crystal & symmetry & case & theory & remark & result \\
\hline
reaction TiCpCl3* + SiI3* → TiCpCl2* + SiClI3* on Si/Ti-terminated C54-TiSi2(131) (axes a < b < c) & - & - & harmonic transition-state theory on rev-vdW-DF2 & this method missed its lab check on barriers; only an estimate, as no saddle converged; a reactant or product has no intact minimum & log10(k$_f$/s⁻¹) at 200 °C, per site at unit coverages -5.5; log10(k$_f$/s⁻¹) at 300 °C, per site at unit coverages -2.4; log10(k$_f$/s⁻¹) at 400 °C, per site at unit coverages -0.2 \\
amorphous SiO2 of low density & - & reaction Si-O + HCl → Si-Cl + H-O of one molecule with one Si-O bond, at one 1.62 Å bond picked for a low transition state, with the attacked Si bonded to 4 O, and the leaving O to 2 Si at an angle of 129° to the bond & r²SCAN on r²SCAN+rVV10 geometries & not checked against measurements; the glass is a bond-switching model & energy of the molecular precursor state relative to the gas-phase molecule plus the empty glass -0.15 eV \\
4H-SiC & P63mc & interstitial As, 4H polytype, neutral, 1 unpaired electron & hybrid DFT (HSE06) & from a small supercell, whose images affect the defect strongly & distance between As and its 3 nearest Si neighbours 2.18 angstrom; stretching force constant between arsenic and each of its 3 nearest silicon atoms 16.1 eV/Å²; separation between arsenic and its 4th closest neighboring silicon atom 2.21 angstrom; k$_{stretch}$(As–Si) for the 4th nearest Si 14.8 eV/Å² \\
chd adsorbed on Mo(110) precovered with 1.7 PhEt per nm² & - & 1.75 nm² cell, PhEt: ethylbenzene, chd: 1,3-cyclohexadiene & rev-vdW-DF2 & the search may have missed a lower arrangement of the layer & Bader charge on the adsorbate (net) -1.05 e; change in surface work function after adsorption -0.13 eV; harmonic ν$_{max}$ of the adsorbate 3042 cm-1 \\
amorphous Ga-Zn oxide (Ga:Zn = 5:1) & - & Ga atom (with a share of the trapped electrons; neighbours O at 1.91, 1.92, 2.10 and 2.17 Å; nearest metal Ga at 2.40 Å; 4.66 Å from the defect) at interstitial H (charge -1; as a hydroxyl; nearest metals Ga at 2.3 Å, Ga at 2.4 Å, Ga at 2.4 Å, Zn at 2.7 Å and Ga at 3.1 Å) & HSE06 ΔSCF on r²SCAN geometries & not checked against measurements; a learned potential made the glass; metals trap two of the electrons; includes a lasting rearrangement of the glass; without the cell's charged background, about 0.2 eV higher per unit of positive charge & Ga 2p core-level shift (CLS) from the mean Ga binding energy in the pristine film -0.48 eV \\
bare Ir(111) & - & band of the bend of CH bonded to two C and Pt (the 3rd highest in wavenumber of 4 such; one mode per cell) at the reacting site after the step Pt(MeCp)Me3 → C9H15Pt* + H* (Pt(MeCp)Me3 dissociates at a C-H bond of the ring's methyl), 1.0 nm² cell & DFT-PBEsol & such values missed their lab check in r2SCAN+rVV10; the product may have lower forms & band position (harmonic approximation) 844 cm-1 \\
reaction Ru(MeCp)2* → Ru(cyclo[C(CH2)CHCHCHCH])(MeCp)* + H* on Ru(0001) precovered with 1.3 (MeCp) per nm² & - & simulation cell of 1.59 nm² in the surface plane & optB88-vdW//rev-vdW-DF2 & the same calculation in rev-vdW-DF2 missed its lab check on clean surfaces' barriers; any barrier to entering the layer is left out & apparent activation energy relative to the gas-phase reactant -0.28 eV \\
Si(111) surface with each topmost Si atom capped by a single OH & - & etch step (*Si)3Si(OH) + HF(g) + HF(g) → (*Si)3SiF + HF(g) + H2O(g) (HF replacing OH, with a second HF as the proton's relay), periodic slab with a lateral area of 1.15 nm² & transition-state theory on r²SCAN+rVV10 & this method missed its lab check on barriers; a higher saddle may lie on the way; the products lie above the transition state & log10 of the elementary-step rate constant in s⁻¹ from the adsorbed state at T = 25 °C -5.1; log10 of the elementary-step rate constant in s⁻¹ from the adsorbed state at T = 250 °C 2.6; log10 of the elementary-step rate constant in s⁻¹ from the adsorbed state at T = 600 °C 6.6 \\
N$_2$O adsorbed on the MeCp-precovered Rh(111) surface (1.9 MeCp/nm²) & - & simulation cell of 1.57 nm² in the surface plane & r²SCAN+rVV10//rev-vdW-DF2 & the same calculation in rev-vdW-DF2 missed its lab check on clean surfaces; the slab's lower magnetic state isn't used & adsorption energy, with more negative values meaning stronger binding -1.02 eV \\
fluorinated monoclinic ZrO2(-111), with 18.0 F per nm² & - & band of the Zr-F stretch of F bonded to two Zr (mixed with the antisymmetric Zr-F stretch of F bonded to three Zr; the higher in wavenumber of 2 such; 8 modes per cell), lateral cell size 1.3 nm² & rev-vdW-DF2 & such values missed their lab check in r2SCAN+rVV10; less sure, as it couples to atoms that were held & intensity-weighted centroid of the harmonic frequencies 523 cm-1 \\
near-interface V_Ga at Al$_2$O$_3$/In$_{0.5}$Ga$_{0.5}$As(110) & - & 9.1 Å deep in In$_{0.5}$Ga$_{0.5}$As at the lower interface 2, In$_{0.5}$Ga$_{0.5}$As(110)/Al$_2$O$_3$, 4 As neighbours & TASK & one site in one model; a metastable level in HSE06; the same calculation in HSE06 missed its lab check & (-1/-2) charge transition level above the VBM of In$_{0.5}$Ga$_{0.5}$As 0.13 eV; (-2/-3) charge transition level above the VBM of In$_{0.5}$Ga$_{0.5}$As 0.41 eV \\
hydroxylated monoclinic HfO2(-111), with 2.3 terminal OH and 2.3 bridging OH per nm² & - & band of the bend of OH bonded to two Hf (the highest in wavenumber of 4 such; one mode per cell) at the reacting site after the step O-H* + SiCl4 → O-SiCl3* + HCl, 1.3 nm² cell & rev-vdW-DF2 & not checked against measurements; the product may have lower forms & IR intensity per cell with the field normal to the surface 2.3 km/mol \\
(0001) face of β-Si$_3$N$_4$ bearing 6.0 OH and 6.0 NH per 100 Å² & - & reaction O-H* + WF6 → O-WF5* + HF (first ligand exchange), periodic cell with a 1.50 nm² cross section & r²SCAN+rVV10 & other bonds change too & ZPE contribution to E$_a$ (from the adsorbed state) -0.12 eV \\
CdF2(111) & - & reaction Cd* + 2 F* + 2 Zn(C2H5)2(g) → Cd vacancy + Cd(C2H5)2(g) + 2 ZnF(C2H5)(g) at a top Cd atom (originally bonded to 7 F), 1.50 nm² cell & rev-vdW-DF2//r²SCAN+rVV10 & r2SCAN+rVV10 missed its lab check on which materials etch & overall reaction energy, normalised to the number of atoms removed 2.81 eV \\
HF/α-MoO$_3$(010) adsorption system (5.4 molecules nm⁻², initially clean surface) & - & lateral cell area of 1.29 nm² & rev-vdW-DF2//r²SCAN+rVV10 & a rebuilt layer, which a real surface needn't reach; the slab may be too thin & shift of the vacuum level from the unmodified surface, relative to the potential deep in the slab -0.86 eV \\
dissociation of Si$_3$H$_8$* into SiH$_3$SiH$_2$* and SiH$_3$* on the Si-terminated Mo$_3$Si(110) slab precovered by CO at 3.0 per nm² & - & simulation cell of 1.35 nm² in the surface plane & harmonic transition-state theory on r²SCAN+rVV10//rev-vdW-DF2 & the same calculation in rev-vdW-DF2 missed its lab check on clean surfaces' barriers; an adsorbate has partly split & log10(k$_{rev}$/s⁻¹) at 300 °C, per site at unit coverages -1.5 \\